Calculated properties

[HSE06] near-interfacial V_O defect with one Se atom added, a-SiO2 on a-InGaZnO4, model #2, 1.2 Å deep in a-InGaZnO4, measured from interface 1 (remark: one site in one model; shallow levels aren't counted; its depth differs with its charge): stable defect charge at EF − EV = 0, with EV that of a-InGaZnO4 = 2 e, equilibrium charge state at EF = EC in a-InGaZnO4 = 0.00 e